Computed values

BCl2⁻ formation from gaseous BCl2(NH3) by electron-induced dipolar dissociation with loss of NH3⁺ / CCSD(T)//ωB97X-D3(BJ) (remark: not checked against measurements) / thermochemical threshold at 0 K: 9.78 eV
Σ9 (111)/(-1-15) asymmetrical [1-10] tilt grain boundary in fcc iridium / r2SCAN meta-GGA / minimum Ir-Ir distance: 2.53 Å